First-principles data

Y2AgNiO5 (Immm) by r²SCAN+U => net magnetic moment μ 0.0 μ_B/atom
hexagonal CrB<sub>5</sub> (No. 187) by r²SCAN => net magnetic moment μ 0.0 μ_B/atom
RhZrTe4 (P2/c) by r²SCAN+rVV10 => net magnetic moment μ 0.0 μ_B/atom
tetragonal PdFe<sub>2</sub>Mn (No. 129) by r²SCAN => net magnetic moment μ 1.5 μ_B/atom
triclinic ZnBaSb<sub>2</sub>O<sub>5</sub> (No. 2) by r²SCAN => net magnetic moment μ 0.0 μ_B/atom
tetragonal TiSiO<sub>4</sub> (No. 88) by r²SCAN => net magnetic moment μ 0.0 μ_B/atom
orthorhombic PtCs<sub>2</sub>As<sub>2</sub> (No. 63) by r²SCAN => net magnetic moment μ 0.0 μ_B/atom
tetragonal HgCsF<sub>2</sub> (No. 123) by r²SCAN => net magnetic moment μ 0.0 μ_B/atom
Cr(BF4)2 (P42/m) by r²SCAN+U+rVV10 => net magnetic moment μ 0.0 μ_B/atom
CoSi2Bi (P-1) by r²SCAN+rVV10 => net magnetic moment μ 0.0 μ_B/atom
orthorhombic LuLaTe<sub>3</sub> (No. 62) by r²SCAN+rVV10 => net magnetic moment μ 0.0 μ_B/atom
AuSn5Ge (Cm) by r²SCAN => net magnetic moment μ 0.0 μ_B/atom
tetragonal BeHgSe<sub>2</sub> (No. 122) by r²SCAN+rVV10 => net magnetic moment μ 0.0 μ_B/atom
rhombohedral Bi<sub>2</sub>CaTeSe<sub>3</sub> (No. 160) by r²SCAN+rVV10 => net magnetic moment μ 0.0 μ_B/atom
triclinic VBi<sub>2</sub>CsO<sub>6</sub> (No. 2) by r²SCAN+rVV10 => net magnetic moment μ 0.0 μ_B/atom
triclinic HfSe<sub>7</sub>P<sub>2</sub> (No. 1) by r²SCAN+rVV10 => net magnetic moment μ 0.0 μ_B/atom
cubic InCu<sub>3</sub>O<sub>3</sub> (No. 214) by r²SCAN => net magnetic moment μ 0.0 μ_B/atom
FeP3N6 (Ibam) by r²SCAN+rVV10 => net magnetic moment μ 0.5 μ_B/atom
orthorhombic RuTi<sub>2</sub>O<sub>6</sub> (No. 31) by r²SCAN => net magnetic moment μ 0.0 μ_B/atom
cubic AlLi<sub>3</sub>N<sub>2</sub> (No. 206) by r²SCAN => net magnetic moment μ 0.0 μ_B/atom
rhombohedral Ru<sub>3</sub>Fe<sub>6</sub>HfY<sub>2</sub>B<sub>6</sub> (No. 166) by r²SCAN => net magnetic moment μ 0.6 μ_B/atom
hexagonal ScFeZn<sub>2</sub>O<sub>5</sub> (No. 194) by r²SCAN+U => net magnetic moment μ 0.0 μ_B/atom
tetragonal Ga<sub>5</sub>Cu<sub>3</sub>Mn<sub>8</sub> (No. 123) by r²SCAN => net magnetic moment μ 0.0 μ_B/atom
triclinic K<sub>2</sub>NiC<sub>25</sub>NPF<sub>10</sub> (No. 1) by r²SCAN+rVV10 => net magnetic moment μ 0.0 μ_B/atom